Computed values

TaW$_{3}$S$_{6}$Te$_{2}$ (P3m1, #156) (uniaxial ε_[1$\bar{1}$00] = +1.5%, ε$_{⊥}$ = 0) was studied in PBE+D3(BJ) (remark: doubtful), where its density of states within about 0.4 eV of the Fermi level equals 0.254 states/eV per atom.

Within DFT-PBEsol, InGa2P3 (P3m1) is found to have a volume of 21.8 Å³ per atom.

Within MACE-MPA-0 (machine-learned potential), BiMn2ScO6 (R3) (-0.8% biaxial strain in the (0001) plane) is found to have a volume of 12.2 Å³ per atom.

orthorhombic zinc germanium nitride (Pna2$_{1}$, #33) (-1.2% isotropic strain within the (001) plane) was studied in CHGNet 0.3.0+D3(BJ) (machine-learned potential), where its energy relative to the unstrained cell equals 2.667 meV/atom and its mean in-plane stress, positive in tension equals -3.177 GPa.

Within DFT-PBE, vanadium dioxide (VO$_{2}$) (I4/m, #87) is found to have a formation energy of -2.26 eV per atom. Experiment gives V2O4 (α, P21/c) a formation enthalpy of -341.1 kcal/mol (298 K).

TaCr$_{5}$N$_{6}$ (tantalum chromium nitride) (P$\bar{6}$m2, #187) (-3% isotropic strain within the (0001) plane) was studied in MACE-MPA-0 (machine-learned potential), where its energy relative to the unstrained cell equals 22.34 meV/atom and its mean in-plane stress, positive in tension equals -14.49 GPa.

Within DFT-PBEsol, W$_{2}$Ta intermetallic (I4/mmm, #139) is found to have a density of states within about 0.2 eV of the Fermi level of 0.385 states/eV per atom and a mean Fermi velocity of 8.180 10⁵ m/s.

Within DFT-PBE, CaRh$_{2}$O$_{4}$ (calcium rhodium oxide) (Fd$\bar{3}$m, #227) (+3% shear, axes [001] and [110]) (remark: doubtful) is found to have a mean electron effective mass of 1.40 electron masses.